Calculated properties

| Formula | Space group | System | Method | Remark | Interstitial He–vacancy binding energy without zero-point correction (positive = attractive) [eV] | Trapping energy of interstitial helium at the vacancy (positive if trapping is favourable, including r2SCAN zero-point energy) [eV] |
|---|---|---|---|---|---|---|
| WN | Pm-3m | He trapped at a vacancy of N, He next to 5 N | RPBE on rescaled r2SCAN geometries | not checked against measurements; a site further from the vacancy may bind it more | 0.08 | 0.09 |